K4TiCO6 (C2) by CHGNet 0.3.0 (machine-learned potential) (remark: doubtful) -> V/N 17 Å³ per atom
Y2Fe3Co5B2 (P6/mmm) by GGA-PBE -> formation energy from the elements -0.3 eV/atom
EuIn2Si2 (P4mm), +1.2% [001] uniaxial strain by GGA-PBEsol -> V/N 27 Å³ per atom
Rb3TaO8 (I-42m), -1.2% [100] uniaxial strain by r2SCAN meta-GGA -> elastic strain energy 0.582 meV/atom, uniaxial tensile stress (negative in compression) -0.799 GPa
Al2SeS (P3m1), (0001) biaxial strain, ε = +3% by PBE+D3(BJ) -> hole effective mass mh* harmonically averaged over directions 0.482 mₑ, elastic strain energy 14.90 meV/atom, average in-plane normal stress (+ tensile, − compressive) 3.332 GPa
Bi4SSeTe4 (C2/m), at 8 GPa by DFT-LDA -> V/N 27 Å³ per atom
LaFeAl2O6 (R32) by MACE-MPA-0 (machine-learned potential) (remark: not the ground state; without LO-TO splitting) -> highest phonon wavenumber at q = 0 (without LO–TO splitting) 722 cm-1
Ga5PAs4 (R3m) by GGA-PBEsol -> calculated band-gap energy 0.6 eV; vs measured: GaP0.2As0.8 (alloy, F-43m): band gap = 1.65 eV (300 K, direct, electroreflectance)